DFT results

| Formula | Symmetry | Theory | Alloy formation enthalpy from the I41/amd parent compounds LaVO4 and YVO4 [meV per atom] |
|---|---|---|---|
| LaYV2O8 | #119 | DFT-LDA | 18.69 |